DFT results

amorphous InGaZnO4 (cooled at 3 K/ps), Ga atom (neighbours O at 1.80, 1.83 and 1.83 Å; H at 1.70 Å; nearest metal Zn at 3.16 Å; 1.7 Å from the defect) at an O vacancy holding one H (charge +1; as H on metal; the missing O was bonded to 1 In, 1 Ga and 1 Zn; nearest metals Ga at 1.9 Å, Zn at 1.9 Å, In at 2.2 Å, Ga at 3.5 Å and Ga at 3.5 Å) | HSE06 ΔSCF on r2SCAN geometries (remark: not checked against measurements; a learned potential made the glass; without the cell's charged background, about 0.2 eV higher per unit of positive charge) | core-level Ga 2p binding-energy shift (relative to its element's mean in the defect-free film): 0.69 eV
In-Ga-O in the amorphous phase (In:Ga at. ratio 1:5), Ga atom (with a share of the trapped electrons; neighbours O at 1.88, 1.88 and 1.93 Å; nearest metal Ga at 2.47 Å; 1.5 Å from the defect) at an O vacancy with one H 2.8 Å away (charge -1; as H on metal; the missing O was bonded to 3 Ga; the metals nearest to the vacant site are Ga at 1.5 Å, Ga at 1.7 Å, Ga at 2.2 Å, Ga at 3.2 Å and Ga at 3.3 Å) | HSE06 ΔSCF on r2SCAN geometries (remark: not checked against measurements; a learned potential made the glass; metals trap two of the electrons, and in HSE06 such forms are almost never as stable as charge +1; without the cell's charged background, about 0.2 eV higher per unit of positive charge) | core-level Ga 2p binding-energy shift (relative to its element's mean in the defect-free film): -0.56 eV
Ga-Zn-O in the amorphous phase (Ga:Zn at. ratio 5:1), Ga atom (with a share of the trapped electrons; neighbours O at 1.85, 1.90, 1.98 and 2.34 Å; nearest metal Ga at 2.39 Å; 4.15 Å from the defect) at interstitial H (charge -1; as a hydroxyl; nearest metals Ga at 2.4 Å, Zn at 2.5 Å, Zn at 2.5 Å, Ga at 2.6 Å and Ga at 2.7 Å) | r2SCAN ΔSCF (remark: not checked against measurements; a learned potential made the glass; metals trap two of the electrons; includes a lasting rearrangement of the glass; without the cell's charged background, about 0.2 eV higher per unit of positive charge) | core-level Ga 2p binding-energy shift (relative to its element's mean in the defect-free film): -0.43 eV
GaP, Mg<sub>Ga</sub>-N<sub>P</sub> associate, charge -1, atom: Ga with 1 N at 2.00 Å and 3 P at 2.38 to 2.42 Å, 2.0 Å from the defect | HSE06 ΔSCF on r2SCAN geometries (remark: such values missed their lab check, which had only other elements; one k-point can split like atoms by about 0.3 eV) | core-level Ga 2p binding-energy shift (relative to the perfect crystal): -0.08 eV
pseudomorphic Al0.25Ga0.75N on GaN(0001), Ga atom (bonded to 3 N at 1.93 to 1.94 Å; 2.0 Å from the defect's centre; 3.6 Å into the GaN from the interface at the Ga face (0001) of GaN) at an N vacancy (charge +1; 4.2 Å into the GaN from the interface at the Ga face (0001) of GaN) in a stack | r2SCAN ΔSCF on HSE06 geometries (remark: atoms' shifts narrowly missed their lab check; one small model of the interface; the alloy is an ordered stand-in) | core-level Ga 2p binding-energy shift (relative to the mean line inside the GaN without the defect): 0.55 eV
In-Ga-Zn oxide (amorphous, 2:3:1 metal atomic ratio), Ga atom (neighbours O at 1.77, 1.83, 1.86 and 1.88 Å; nearest metal Ga at 3.03 Å; 2.3 Å from the defect) at interstitial H (charge +1; as a hydroxyl; nearest metals Ga at 2.3 Å, Zn at 2.5 Å, In at 2.6 Å, Ga at 3.0 Å and In at 3.2 Å) | r2SCAN ΔSCF (remark: not checked against measurements; a learned potential made the glass; without the cell's charged background, about 0.2 eV higher per unit of positive charge) | core-level Ga 2p binding-energy shift (relative to its element's mean in the defect-free film): 0.09 eV
non-crystalline Al<sub>2</sub>O<sub>3</sub> layer over a non-crystalline InGaZn<sub>4</sub>O<sub>7</sub> underlayer, Ga atom (bonded to 5 O at 1.88 to 2.02 Å; bonded to the added O; 0.3 Å into the amorphous InGaZn4O7 from the interface) at interstitial O (charge -2; 0.6 Å into the amorphous Al2O3 from the interface) in a stack | PBEsol ΔSCF on HSE06 geometries (remark: atoms' shifts narrowly missed their lab check; one small model of the interface; includes a wider rearrangement of the stack) | core-level Ga 2p binding-energy shift (relative to the same atom without the defect): -0.99 eV | initial-state part of the Ga 2p shift (relative to the same atom without the defect): -1.04 eV | final-state (screening) part of the Ga 2p shift (relative to the same atom without the defect): 0.05 eV
amorphous In-Ga-Zn oxide (In:Ga:Zn = 5:1:6), Ga atom (neighbours O at 1.82, 1.87 and 1.92 Å; H at 1.62 Å; nearest metal In at 2.96 Å; 1.62 Å from the defect) at an O vacancy holding one H (charge +1; as H on metal; the missing O was bonded to 3 In and 1 Ga; nearest metals Ga at 1.7 Å, In at 2.4 Å, In at 2.4 Å, In at 2.8 Å and Zn at 3.5 Å) | HSE06 ΔSCF on r2SCAN geometries (remark: not checked against measurements; a learned potential made the glass; without the cell's charged background, about 0.2 eV higher per unit of positive charge) | core-level Ga 2p binding-energy shift (relative to its element's mean in the defect-free film): -0.10 eV
In-Ga-Zn oxide (amorphous, 1:1:2 metal atomic ratio), metal with a share of the trapped electrons at an O vacancy holding one H (charge -1; with two electrons trapped on metals) | HSE06 ΔSCF on r2SCAN geometries (remark: not checked against measurements; a learned potential made the glass; without the cell's charged background, about 0.2 eV higher per unit of positive charge; some sites may ionize in a larger cell; some sites include a lasting rearrangement of the glass; most sites are probably less stable than at charge +1) | core-level Ga 2p binding-energy shift (relative to its element's mean in the defect-free film, mean over 12 sites where that is Ga): -0.68 eV | core-level Ga 2p binding-energy shift (relative to its element's mean in the defect-free film, lowest of 12 sites where that is Ga): -1.22 eV | core-level Ga 2p binding-energy shift (relative to its element's mean in the defect-free film, highest of 12 sites where that is Ga): -0.16 eV | core-level In 3d binding-energy shift (relative to its element's mean in the defect-free film, mean over 23 sites where that is In): -0.41 eV | core-level In 3d binding-energy shift (relative to its element's mean in the defect-free film, lowest of 23 sites where that is In): -0.92 eV | core-level In 3d binding-energy shift (relative to its element's mean in the defect-free film, highest of 23 sites where that is In): 0.09 eV
In-Ga-Zn oxide (amorphous, 4:1:1 metal atomic ratio), nearest metal to an H on metal at an O vacancy holding one H (charge -1; with two electrons trapped on metals) | LAK ΔSCF on r2SCAN geometries (remark: not checked against measurements; a learned potential made the glass; without the cell's charged background, about 0.2 eV higher per unit of positive charge; most sites may ionize in a larger cell; some sites aren't minima in HSE06; most sites are probably less stable than at charge +1) | core-level Ga 2p binding-energy shift (relative to its element's mean in the defect-free film, mean over 4 sites where that is Ga): -0.12 eV | core-level Ga 2p binding-energy shift (relative to its element's mean in the defect-free film, lowest of 4 sites where that is Ga): -0.23 eV | core-level Ga 2p binding-energy shift (relative to its element's mean in the defect-free film, highest of 4 sites where that is Ga): -0.05 eV
amorphous In-Ga-Zn oxide (In:Ga:Zn = 1:3:6), Ga atom (with a share of the trapped electrons; neighbours O at 1.86, 1.90 and 1.98 Å; nearest metal Ga at 2.43 Å; 1.47 Å from the defect) at an O vacancy (charge 0; the missing O was bonded to 2 Ga and 1 Zn; nearest metals Ga at 1.5 Å, Ga at 1.6 Å, Zn at 2.4 Å, Ga at 3.3 Å and Zn at 3.5 Å) | r2SCAN ΔSCF (remark: not checked against measurements; a learned potential made the glass) | core-level Ga 2p binding-energy shift (relative to its element's mean in the defect-free film): -0.07 eV
amorphous SiO2 on amorphous InGaZnO4, Ga atom (bonded to 4 O at 1.81 to 1.89 Å; 1.8 Å from the defect's centre; 4.4 Å into the amorphous InGaZnO4 from the interface) at a Ga vacancy with added 3 H (charge 0; 3.0 Å into the amorphous InGaZnO4 from the interface) in a stack | r2SCAN ΔSCF on HSE06 geometries (remark: atoms' shifts narrowly missed their lab check; one small model of the interface; includes a wider rearrangement of the stack; an unsure alignment; atoms move off their sites) | core-level Ga 2p binding-energy shift (relative to the same atom without the defect): 0.38 eV
(0001) GaN capped with Al<sub>2</sub>O<sub>3</sub>, Ga atom (bonded to 3 N at 1.95 to 1.97 Å and 1 O at 1.96 Å; 5.3 Å from the defect's centre; 0.8 Å into the GaN from the interface at the Ga face (0001) of GaN) at a Ga vacancy (charge 0; spin moment 3 μB; 6.1 Å into the GaN from the interface at the Ga face (0001) of GaN) in a stack | PBEsol ΔSCF on HSE06 geometries (remark: atoms' shifts narrowly missed their lab check; one small model of the interface; the glass has partly ordered; the mean of any spin-split line) | core-level Ga 2p binding-energy shift (relative to the mean line inside the GaN without the defect): 0.30 eV
Al2SiO5 on GaN(0001), Ga atom (bonded to 4 N at 1.93 to 1.99 Å; 3.4 Å from the defect's centre; 4.2 Å into the GaN from the interface at the N face (000-1) of GaN) at interstitial H (charge +1; 5.4 Å into the GaN from the interface at the N face (000-1) of GaN) in a stack | r2SCAN ΔSCF on HSE06 geometries (remark: atoms' shifts narrowly missed their lab check; one small model of the interface) | core-level Ga 2p binding-energy shift (relative to the same atom without the defect): 0.38 eV
GaAs, Ga<sub>As</sub>-Ga<sub>As</sub> associate, charge -2, atom: Ga with 4 Ga at 2.37 to 2.50 Å, part of the defect | PBEsol ΔSCF on r2SCAN geometries (remark: such values missed their lab check, which had only other elements; one k-point can split like atoms by about 0.3 eV; less sure, as charge may have moved towards the hole) | core-level Ga 2p binding-energy shift (relative to the perfect crystal): -1.48 eV
amorphous In-Ga oxide (In:Ga = 1:2), Ga atom (neighbours O at 1.85, 1.96, 2.03 and 2.04 Å; H at 1.75 Å; nearest metal Ga at 2.94 Å; 1.75 Å from the defect) at an O vacancy holding two H (charge +2; as one H on metal and a hydroxyl; the missing O was bonded to 1 In and 2 Ga; nearest metals Ga at 1.9 Å, In at 2.2 Å, Ga at 2.5 Å, Ga at 2.8 Å and Ga at 3.6 Å) | r2SCAN ΔSCF (remark: not checked against measurements; a learned potential made the glass; without the cell's charged background, about 0.2 eV higher per unit of positive charge) | core-level Ga 2p binding-energy shift (relative to its element's mean in the defect-free film): 0.31 eV
GaN, P<sub>N</sub>-Vac<sub>Ga</sub> associate, charge -3, atom: Ga with 3 N at 1.97 to 1.98 Å and 1 P at 2.23 Å, 2.2 Å from the defect | r2SCAN ΔSCF (remark: such values missed their lab check, which had only other elements) | core-level Ga 2p binding-energy shift (relative to the perfect crystal): -1.46 eV | initial-state part of the Ga 2p shift (relative to the perfect crystal): -1.20 eV | final-state (screening) part of the Ga 2p shift (relative to the perfect crystal): -0.26 eV
Ga-Zn-O in the amorphous phase (Ga:Zn at. ratio 1:5), Ga atom (neighbours O at 1.81, 1.84 and 1.85 Å; H at 1.61 Å; nearest metal Zn at 2.95 Å; 1.61 Å from the defect) at an O vacancy holding one H (charge +1; as H on metal; the missing O was bonded to 1 Ga and 3 Zn; nearest metals Zn at 1.9 Å, Ga at 2.0 Å, Zn at 2.0 Å, Zn at 2.4 Å and Zn at 3.1 Å) | HSE06 ΔSCF on r2SCAN geometries (remark: not checked against measurements; a learned potential made the glass; without the cell's charged background, about 0.2 eV higher per unit of positive charge) | core-level Ga 2p binding-energy shift (relative to its element's mean in the defect-free film): -0.54 eV
In-Ga-O in the amorphous phase (In:Ga at. ratio 1:1), nearest metal to an H on metal at an O vacancy holding two H (charge 0) | HSE06 ΔSCF on r2SCAN geometries (remark: not checked against measurements; a learned potential made the glass; some sites include a lasting rearrangement of the glass) | core-level Ga 2p binding-energy shift (relative to its element's mean in the defect-free film, mean over 9 sites where that is Ga): -0.11 eV | core-level Ga 2p binding-energy shift (relative to its element's mean in the defect-free film, lowest of 9 sites where that is Ga): -0.45 eV | core-level Ga 2p binding-energy shift (relative to its element's mean in the defect-free film, highest of 9 sites where that is Ga): 0.25 eV | scatter (1σ) of the core-level Ga 2p binding-energy shift (over 9 sites where that is Ga): 0.24 eV | core-level Ga 2p binding-energy shift (relative to its element's mean in the defect-free film, mean over the 6 sites where it's bonded to 3 O and 1 H): 0.01 eV | core-level Ga 2p binding-energy shift (relative to its element's mean in the defect-free film, mean over the 3 sites where it's bonded to 4 O and 1 H): -0.35 eV
In-Ga-Zn oxide (amorphous, 5:1:3 metal atomic ratio), Ga atom (neighbours O at 1.89, 1.91, 1.98 and 2.11 Å; H at 1.61 Å; nearest metal In at 2.99 Å; 1.61 Å from the defect) at an O vacancy with one H 3.8 Å away (charge -1; as H on metal; the missing O was bonded to 1 Ga and 2 Zn; the metals nearest to the vacant site are In at 1.6 Å, In at 1.8 Å, Zn at 1.9 Å, Zn at 3.5 Å and In at 3.6 Å) | HSE06 ΔSCF on r2SCAN geometries (remark: not checked against measurements; a learned potential made the glass; it may ionize in a larger cell; metals trap two of the electrons, and in HSE06 such forms are almost never as stable as charge +1; without the cell's charged background, about 0.2 eV higher per unit of positive charge) | core-level Ga 2p binding-energy shift (relative to its element's mean in the defect-free film): 0.35 eV
Si<sub>3</sub>N<sub>4</sub>/GaN (polar faces), Ga atom (bonded to 3 N at 1.98 to 2.06 Å and 1 Ga at 2.61 Å; 1.8 Å from the defect's centre; 6.1 Å into the GaN from the interface at the Ga face (0001) of GaN) at an N vacancy (charge -1; 6.0 Å into the GaN from the interface at the N face (000-1) of GaN) in a stack | r2SCAN ΔSCF on HSE06 geometries (remark: atoms' shifts narrowly missed their lab check; one small model of the interface) | core-level Ga 2p binding-energy shift (relative to the same atom without the defect): -0.92 eV
amorphous In-Ga-Zn oxide (In:Ga:Zn = 1:3:2), Ga atom (with a share of the trapped electrons; neighbours O at 1.86, 1.87 and 1.92 Å; nearest metal Zn at 2.62 Å; 1.54 Å from the defect) at an O vacancy (charge 0; the missing O was bonded to 2 Ga and 1 Zn; nearest metals Ga at 1.5 Å, Ga at 1.5 Å, Zn at 2.0 Å, Ga at 2.9 Å and Zn at 3.5 Å) | r2SCAN ΔSCF (remark: not checked against measurements; a learned potential made the glass) | core-level Ga 2p binding-energy shift (relative to its element's mean in the defect-free film): 0.07 eV
amorphous HfO2 on amorphous InGaZn4O7, Ga atom (bonded to 3 O at 1.82 to 1.96 Å and 1 Zn at 2.40 Å; 2.0 Å from the defect's centre; 2.6 Å into the amorphous InGaZn4O7 from the interface) at an O vacancy (charge 0; 2.0 Å into the amorphous InGaZn4O7 from the interface) in a stack | HSE06 ΔSCF (remark: atoms' shifts narrowly missed their lab check; one small model of the interface; includes a wider rearrangement of the stack; atoms move off their sites) | core-level Ga 2p binding-energy shift (relative to the same atom without the defect): -0.52 eV
In-Ga-O in the amorphous phase (In:Ga at. ratio 2:1), Ga atom (neighbours O at 1.80, 1.88 and 1.91 Å; H at 1.74 Å; nearest metal In at 3.21 Å; 1.74 Å from the defect) at an O vacancy holding two H (charge +2; as one H on metal and a hydroxyl; the missing O was bonded to 2 In and 1 Ga; nearest metals Ga at 1.9 Å, In at 2.2 Å, In at 2.2 Å, In at 3.4 Å and In at 3.7 Å) | r2SCAN ΔSCF (remark: not checked against measurements; a learned potential made the glass; without the cell's charged background, about 0.2 eV higher per unit of positive charge) | core-level Ga 2p binding-energy shift (relative to its element's mean in the defect-free film): 0.51 eV
4H-SiC, Ga<sub>Si</sub>-F<sub>i</sub> associate, 4H polytype, charge 0, on the Si site with 4 C at 1.89 to 1.90 Å, atom: Ga with 1 F at 1.83 Å, 3 C at 1.91 to 1.96 Å and 1 Si at 2.64 Å, part of the defect | r2SCAN ΔSCF (remark: such values missed their lab check, which had only other elements) | core-level Ga 2p binding-energy shift (relative to Ga on Si's site at charge -1): 1.19 eV | initial-state part of the Ga 2p shift (relative to Ga on Si's site at charge -1): 1.07 eV | final-state (screening) part of the Ga 2p shift (relative to Ga on Si's site at charge -1): 0.12 eV
monoclinic Ga<sub>2</sub>O<sub>3</sub>, Zr<sub>Ga</sub>-O<sub>i</sub> associate, charge +1, on the Ga site with 6 O at 1.94 to 2.07 Å and the O site with 3 Ga at 1.84 to 1.94 Å, atom: Ga with 5 O at 1.82 to 2.05 Å, 2.1 Å from the defect | r2SCAN ΔSCF (remark: such values missed their lab check, which had only other elements) | core-level Ga 2p binding-energy shift (relative to the same site in the perfect crystal): 0.78 eV | core-level Ga 2p binding-energy shift (relative to the mean over Ga's sites in the perfect crystal): 0.83 eV | initial-state part of the Ga 2p shift (relative to the same site in the perfect crystal): 0.75 eV | final-state (screening) part of the Ga 2p shift (relative to the same site in the perfect crystal): 0.03 eV
Ga-Zn-O in the amorphous phase (Ga:Zn at. ratio 2:1), Ga atom (neighbours O at 1.85, 1.92, 1.93, 1.93 and 2.07 Å; nearest metal Ga at 2.88 Å; 2.37 Å from the defect) at interstitial H (charge +1; as a hydroxyl; nearest metals Zn at 2.4 Å, Ga at 2.4 Å, Ga at 2.5 Å, Zn at 2.6 Å and Ga at 2.7 Å) | LAK ΔSCF on r2SCAN geometries (remark: not checked against measurements; a learned potential made the glass; without the cell's charged background, about 0.2 eV higher per unit of positive charge) | core-level Ga 2p binding-energy shift (relative to its element's mean in the defect-free film): 0.00 eV
amorphous In-Ga-Zn oxide (In:Ga:Zn = 3:2:1), Ga atom (neighbours O at 1.87, 1.89, 1.95 and 2.20 Å; H at 1.62 Å; nearest metal Zn at 3.03 Å; 1.62 Å from the defect) at an O vacancy holding one H (charge -1; as H on metal; the missing O was bonded to 1 In, 1 Ga and 2 Zn; nearest metals Ga at 1.8 Å, Zn at 1.8 Å, In at 2.4 Å, Zn at 2.4 Å and Ga at 2.6 Å) | r2SCAN ΔSCF (remark: not checked against measurements; a learned potential made the glass; it may ionize in a larger cell; metals trap two of the electrons, and in HSE06 such forms are almost never as stable as charge +1; without the cell's charged background, about 0.2 eV higher per unit of positive charge) | core-level Ga 2p binding-energy shift (relative to its element's mean in the defect-free film): -0.23 eV
(1-100) GaN capped with SiO<sub>2</sub>, Ga atom (bonded to 3 N at 1.91 to 1.95 Å; 1.9 Å from the defect's centre; 3.5 Å into the GaN from the interface) at an N vacancy (charge +1; 4.4 Å into the GaN from the interface) in a stack | PBEsol ΔSCF on HSE06 geometries (remark: atoms' shifts narrowly missed their lab check; one small model of the interface) | core-level Ga 2p binding-energy shift (relative to the mean line inside the GaN without the defect): 0.55 eV | initial-state part of the Ga 2p shift (relative to the mean line inside the GaN without the defect): 0.92 eV | final-state (screening) part of the Ga 2p shift (relative to the mean line inside the GaN without the defect): -0.37 eV
Si<sub>3</sub>N<sub>4</sub>/Al<sub>0.25</sub>Ga<sub>0.75</sub>N (polar faces), Ga atom (bonded to 3 N at 1.85 to 1.99 Å; 1.9 Å from the defect's centre; 1.4 Å into the Al0.25Ga0.75N from the interface at the N face (000-1) of Al0.25Ga0.75N) at an N vacancy (charge +1; 0.8 Å into the Al0.25Ga0.75N from the interface at the N face (000-1) of Al0.25Ga0.75N) in a stack | HSE06 ΔSCF (remark: atoms' shifts narrowly missed their lab check; one small model of the interface) | core-level Ga 2p binding-energy shift (relative to the same atom without the defect): 0.57 eV
Ga-Zn-O in the amorphous phase (Ga:Zn at. ratio 1:1), Ga atom (with a share of the trapped electrons; neighbours O at 1.84 and 1.84 Å; H at 1.79 Å; nearest metal Ga at 2.31 Å; 1.44 Å from the defect) at an O vacancy holding one H (charge -1; as H on metal; the missing O was bonded to 2 Ga and 1 Zn; nearest metals Ga at 1.4 Å, Ga at 2.0 Å, Zn at 2.0 Å, Ga at 3.3 Å and Ga at 3.5 Å) | LAK ΔSCF on r2SCAN geometries (remark: not checked against measurements; a learned potential made the glass; metals trap two of the electrons; includes a lasting rearrangement of the glass; without the cell's charged background, about 0.2 eV higher per unit of positive charge) | core-level Ga 2p binding-energy shift (relative to its element's mean in the defect-free film): -0.57 eV
In-Ga-Zn oxide (amorphous, 1:4:1 metal atomic ratio), Ga atom (neighbours O at 1.82, 1.86 and 1.87 Å; H at 1.59 Å; nearest metal Zn at 3.11 Å; 1.59 Å from the defect) at interstitial H (charge -1; as H on metal; nearest metals Ga at 1.6 Å, Zn at 1.8 Å, Ga at 2.8 Å, Ga at 2.9 Å and In at 3.1 Å) | LAK ΔSCF on r2SCAN geometries (remark: not checked against measurements; a learned potential made the glass; usually not the lowest form at this charge; includes a lasting rearrangement of the glass; without the cell's charged background, about 0.2 eV higher per unit of positive charge) | core-level Ga 2p binding-energy shift (relative to its element's mean in the defect-free film): -0.47 eV